{"formula": "tetragonal ScMg₄Zr₂", "sg": "I4/mmm", "xc": "DFT (r2SCAN)", "heat of formation [eV atom⁻¹]": -0.02}
{"formula": "tetragonal HfMnAu₄", "sg": "P4/mmm", "xc": "DFT (r2SCAN)", "product of resistivity and electron mean free path along the least favourable axis [×10⁻¹⁶ Ω m²]": 22.0, "charge-current spin polarization P_j [%]": 29}
{"formula": "Ba2HfSe2S2", "sg": "I4/mmm", "xc": "r2SCAN+rVV10", "shear modulus of elasticity [GPa]": 32.0, "E-modulus [GPa]": 81.4, "Poisson's ratio (μ)": 0.27, "density ρ [g/cm^3]": 5.62, "bulk modulus [GPa]": 59.6, "universal elastic anisotropy index": 0.74}
{"formula": "tetragonal HfTiZn", "sg": "I4mm", "xc": "DFT (r2SCAN)", "average QTAIM atomic volume of Hf [Å^3]": 20.3, "average QTAIM atomic volume of Ti [Å^3]": 13.2, "average QTAIM atomic volume of Zn [Å^3]": 20.0}
{"formula": "Sr2Pd4Ga3Sn", "sg": "P-4m2", "xc": "DFT (r2SCAN)", "unscreened plasma frequency [eV]": 4.61, "RMS Fermi velocity [×10⁵ m/s]": 6.25, "figure of merit ρ_0λ [×10⁻¹⁶ Ω m²]": 15.1, "min. plasma freq. [eV]": 3.30, "highest plasma frequency ω_p in any direction [eV]": 5.14, "ρ_0λ along the best axis [×10⁻¹⁶ Ω m²]": 12.2}
{"formula": "orthorhombic SrZnIn₄", "sg": "Cmcm", "xc": "DFT (r2SCAN)", "average QTAIM atomic volume of Sr [Å^3]": 20.7, "average QTAIM atomic volume of Zn [Å^3]": 19.5, "average QTAIM atomic volume of In [Å^3]": 28.5}
{"formula": "orthorhombic Rb₂EuBr₄", "sg": "Pbam", "xc": "r2SCAN+rVV10", "saturation magnetization [T]": 0.31}
{"formula": "TaNb5Ir2", "sg": "P-4m2", "xc": "DFT (r2SCAN)", "electronic density of states at the Fermi level N(E_F) [per eV per atom]": 0.49}